When the reaction O-SiHCl2* + H2O2 → O-SiHCl(OOH)* + HCl (co-reactant's ligand exchange; following O-H* + SiHCl3 → O-SiHCl2* + HCl; the grafted Si is bonded to one O of the surface) on α-cristobalite SiO2(101) with 4.9 single silanols per nm² (1.63 nm² cell) is calculated with rev-vdW-DF2//r2SCAN+rVV10 (remark: r2SCAN+rVV10 missed its lab check on barriers; a higher saddle may lie on the way), the activation energy Ea measured from the adsorbed state is 0.55 eV, the transition-state energy relative to the separated reactants is -0.07 eV and the reverse barrier height measured from the adsorbed product state is 0.41 eV.